Calculated properties

compound & space group & case & functional & remark & result & experiment \\
\hline
GaIn3P2Sb2 & Cm & - & LDA & - & volume 27.6 Å^3/atom & - \\
AlLu3C2F4 & Cm & on the lattice of Lu3ScC2F4 & PBEsol & without LO-TO splitting & highest optical phonon frequency at Γ 684 1/cm & - \\
PtTe2 & P-3m1 & -0.5% uniaxial strain along [11-20] & HSE06 & - & mean density of states in a window of roughly ±0.2 eV centred on EF 0.312 states/eV per atom; mean magnitude of the group velocity on the Fermi surface 5.372 10⁵ m/s; strain-induced change in total energy 0.241 meV per atom; axial stress under uniaxial loading (tensile positive) -0.584 GPa & - \\
SrRb2O2 & P-3m1 & - & PBEsol+D3 & doubtful: it relaxed to a cell whose proportions differ from the given one's by over 8%; without LO-TO splitting & highest optical phonon frequency at Γ 392 1/cm & - \\
InAuNi & Imma & +3% uniaxial strain along [010] & HSE06 & without LO-TO splitting & highest optical phonon frequency at Γ 238 1/cm & - \\
cristobalite-type GeO2 & P41212 & +2.25% uniaxial strain along [100] & r²SCAN+D3(BJ)-ATM & without LO-TO splitting & highest optical phonon frequency at Γ 949 1/cm & unstrained GeO2 (rutile, P42/mnm): highest zone-centre phonon 870 cm⁻¹ (B2g Raman) \\
AuPd2V & P4/mmm & - & PBEsol & - & volume 14.7 Å^3/atom & - \\
Cu2TlCsCl4 & I222 & - & r²SCAN+SOC & - & electron effective mass m* 1.01 mₑ & - \\
ZnCu2Mg3Si2 & P3m1 & - & r²SCAN+rVV10 & - & mean density of states in a window of roughly ±0.2 eV centred on EF 0.249 states/eV per atom & - \\
Mg2Rb2PSb & P4mm & - & PBEsol & - & electron effective mass m* 0.17 mₑ & - \\
PtN2O2 & R-3m & +3% biaxial strain in the (0001) plane & LDA & - & calculated electronic band gap 1.32 eV & - \\
GaPdLa2 & Amm2 & - & r2SCAN & - & mean density of states in a window of roughly ±0.2 eV centred on EF 1.051 states/eV per atom; mean magnitude of the group velocity on the Fermi surface 2.491 10⁵ m/s; GH 10.58 GPa; isotropic Young's modulus in the Voigt–Reuss–Hill (VRH) scheme 29.95 GPa; Poisson's ratio (Hill) 0.416; longitudinal acoustic velocity (polycrystalline average) 3.231 km s⁻¹ & - \\
antiperovskite PdCo3N & - & - & PBEsol & without LO-TO splitting & highest optical phonon frequency at Γ 577 1/cm & - \\
Ca4H6BrCl & C2/m & -0.75% biaxial strain in the (010) plane & r2SCAN & - & maximum distance from Ca to its first-shell neighbors 2.611 Å; perpendicular strain ε⊥ along the (010) normal 0.454 % & - \\
BeMn2O8 & P-3m1 & - & r²SCAN+D3(BJ) & - & volume 12.3 Å^3/atom & - \\
RhIr3 & Pm-3m & - & rSCAN & doubtful & mean magnitude of the group velocity on the Fermi surface 5.810 10⁵ m/s & - \\
MoTiSSe3 & P3m1 & +0.8% biaxial strain in the (0001) plane & r²SCAN+D3(BJ) & - & perpendicular strain ε⊥ along the (0001) normal -0.366 % & - \\
Ruddlesden–Popper Ti2Sr3O7 & I4/mmm & +1.5% shear strain between [100] and [001] & PBEsol & - & calculated electronic band gap 1.93 eV & unstrained Ti2Sr3O7 (layered perovskite, I4/mmm): band gap 3.2 eV \\
CaAgRhH6 & F-43m & -1.5% uniaxial strain along [001] & r2SCAN & - & density 4.980 g/cm3; average distance from each atom to its closest neighbor 1.833 Å; d_min(Rh–first shell) 1.650 Å; maximum distance from Rh to its first-shell neighbors 1.652 Å; mean transverse strain ε_trans 0.453 % & - \\
Sr2ZnTe2F2 & P-4m2 & - & r²SCAN+D3(BJ) & - & average high-frequency dielectric constant 5.149; static refractive index n(0) averaged over directions 2.269; ne − no -0.285 & - \\
Al5P3As2 & R3m & - & r²SCAN50 & - & calculated electronic band gap 4.13 eV & - \\
polar orthorhombic HfO2 & Pca21 & -0.5% uniaxial strain along [100] & r2SCAN & - & maximum distance from O to its first-shell neighbors 2.234 Å; mean transverse strain ε_trans 0.120 % & - \\
ZnCuPtTi & I-4m2 & - & vdW-DF & - & volume 15.1 Å^3/atom & - \\
HgGe2ZnTe4 & C2/m & - & r2SCAN & - & mean density of states in a window of roughly ±0.2 eV centred on EF 0.368 states/eV per atom & - \\
VPbO2 & R-3m & +2% uniaxial strain along [1-100] & CHGNet 0.3.0 (machine-learned potential) & - & volume 15.1 Å^3/atom & - \\
LiKRbAs & P21/m & - & PBEsol & doubtful & hole effective mass mh* harmonically averaged over directions 3.406 mₑ & - \\
CdRbSbF6 & P312 & - & SevenNet-0 (machine-learned potential) & - & volume 21.2 Å^3/atom & - \\
FeAgNaBr4 & P2/m & - & HSE06 & - & average distance d_avg from Ag to the 6 nearest atoms 2.901 Å; average distance d_avg from Na to the 6 nearest atoms 2.966 Å & - \\
PtHfLi4O6 & C2 & - & PBEsol & - & GH 53.96 GPa; isotropic Young's modulus in the Voigt–Reuss–Hill (VRH) scheme 137.0 GPa; maximum phonon frequency at Γ (simulation cell) 607.5 1/cm; ΔH_mix relative to Li2PtO3 (C2/m) and Li2HfO3 (C2/m) 5.505 meV per atom; Poisson's ratio (Hill) 0.269; longitudinal acoustic velocity (polycrystalline average) 4.853 km s⁻¹ & - \\
half-Heusler SnIrTa & - & - & r2SCAN & - & density 13.72 g/cm3; average distance from each atom to its closest neighbor 2.684 Å; cell parameter a 6.198 Å; average Sn-site bond length (4 nearest neighbors) 2.684 Å & - \\
Ga2InAlAs3Sb & Amm2 & - & PBEsol & - & volume 25.5 Å^3/atom & - \\
ZnSrBaSb2 & Cmc21 & - & r2SCAN & - & wavenumber of the lowest-lying optical phonon at the Brillouin zone centre (negative if imaginary) 52.85 1/cm; mean κ_lat (T = 300 K) 1.281 W m⁻¹ K⁻¹; Tr(κL)/3 at room temperature with zero isotopic mass variance 1.285 W m⁻¹ K⁻¹ & - \\